Simulation summary

HSE06 gives the C-N pair (CAl–NO) in alpha-aluminum oxide (charge -1, spin 1/2, about C1 symmetry, nucleus: Al with 6 O at 1.75 to 2.12 Å, 3.15 Å from the atom with the most spin) (remark: this charge is never the stable one) a ²⁷Al nuclear quadrupole coupling constant (NQCC) of -8.20 MHz, a quadrupolar asymmetry parameter η_Q of 0.86, a site spin magnetisation (Voronoi-cell integration) of 0.007 electrons, a s-projected spin magnetization within the atom's PAW sphere of 0.002 electrons, an integrated p spin density inside the atomic PAW sphere of 0.002 electrons and a d-orbital spin population in the atom's PAW sphere of 0.001 electrons.